Simulation summary

- half-Heusler ScPdSb (F-43m), +1.5% biaxial strain in the (001) plane, other dimensions held: HSE06 theoretical direct band gap 1.349 eV
- LiGaSSe (I2₁2₁2₁), -1% equibiaxial strain in (010): HSE06 theoretical direct band gap 3.693 eV, energy difference ΔE with respect to the unstrained lattice 0.927 meV per atom, direction-averaged in-plane stress σip (positive for tension) -0.694 GPa
- Cs₃H₂F (Immm), +1.5% equibiaxial strain in (001): DD-RSH-CAM+SOC theoretical direct band gap 5.508 eV
- HfSnO₄ (Cmmm), at a pressure of 7.5 GPa: r²SCAN theoretical direct band gap 3.310 eV
- ferroelectric lithium niobate (R3c), -1% equibiaxial strain in (0001): r2SCAN+rVV10 theoretical direct band gap 4.097 eV [lab value: unstrained LiNbO3 (R3c): smallest direct gap = 3.9 eV (single crystal, 298 K, direct transition)]
- Cu₃NbS₃Se (R3m): revPBE0 theoretical direct band gap 3.766 eV
- CsScTe₂ (R3̄m): evGW0@r2SCAN theoretical direct band gap 2.900 eV
- AgHSe (Aem2): LDA theoretical direct band gap 1.308 eV
- Na2ClBr (P4/mmm): r2SCANh theoretical direct band gap 6.125 eV
- Sr₂In₂O₅ (P4/mmm): PBEsol theoretical direct band gap 1.195 eV
- PbFCl-type BaFCl, shear strain of +3.6% between the [001] and [110] directions: HSE12s theoretical direct band gap 6.904 eV, energy difference ΔE with respect to the unstrained lattice 1.937 meV per atom, shear stress τ 0.741 GPa
- W₂CrSe₄Te₂ (P3m1), -1.2% strain applied along the [0001] axis: GW (G₀W₀@HSE06) (remark: not the ground state; doubtful: the differences between the cells may be largely numerical noise or rounding) theoretical direct band gap 0.880 eV
- MgCd₂Zn₂O₅ (R3m): optPBE-vdW theoretical direct band gap 0.355 eV
- sodium phosphide (P6/mmm): r²SCAN theoretical direct band gap 0.616 eV
- MnSiO3 (R-3): optB88-vdW theoretical direct band gap 2.139 eV
- KCuH₂ (C2/m), +1% strain applied along the [001] axis: RS-DDH theoretical direct band gap 3.261 eV
- InAl₃Sb₄ (P4̄3m): evGW0@r2SCAN theoretical direct band gap 1.545 eV
- SrCd2PbTeSe3 (Pm): evGW0@r2SCAN theoretical direct band gap 2.370 eV
- Cu₂InGaSe₄ (I4̄2m): r2SCANh theoretical direct band gap 0.768 eV
- CsRbPb₂STe₂ (Cm), shear strain of +5.4% between the [001] and [010] directions: HSE06 theoretical direct band gap 1.727 eV
- GaAl4P5 (I-4m2): r2SCAN0 theoretical direct band gap 3.271 eV
- Cs2HfBr2I4 (C2/m): LAK theoretical direct band gap 2.709 eV
- YScAl2N4 (P2/m), +3.6% biaxial strain in the (001) plane, other dimensions held: SCAN theoretical direct band gap 1.280 eV
- Pb₂Sb₂O₄BrCl (Amm2), +1.6% strain applied along the [001] axis: sX-LDA theoretical direct band gap 2.589 eV
- Al₂BP₃ (I4̄m2): HSE06 theoretical direct band gap 1.881 eV
- InAlN2 (P3m1), at 4 GPa: OFR2 theoretical direct band gap 1.015 eV [lab value: Al0.5In0.5N (alloy, wurtzite, P63mc): optical gap = 2.56 eV (film, sputtered on sapphire, degenerate n-type 10^20-10^21 cm-3, Burstein-Moss shifted)]
- Y₂GaAlN₄ (I4̄), lattice fixed to that of In₂GaAlN₄: SCAN theoretical direct band gap 3.049 eV
- rhombohedral bismuth telluride, +3% [112̄0] uniaxial strain, lateral dimensions fixed: r2SCAN+rVV10 theoretical direct band gap 0.582 eV [lab value: unstrained Bi2Te3 (R-3m): smallest direct gap = 0.18 eV]
- Cd₆S₂Te₃Se (P1): PBEsol theoretical direct band gap 0.529 eV
- ScGaCO (P63mc), on the lattice of ScAlCO: PBEsol theoretical direct band gap 2.362 eV
- Hf₂TiSnC₄ (P3m1): HSE06 theoretical direct band gap 1.938 eV
- 3R delafossite YCuO₂, +2% [112̄0] uniaxial strain, lateral dimensions fixed: HISS theoretical direct band gap 4.599 eV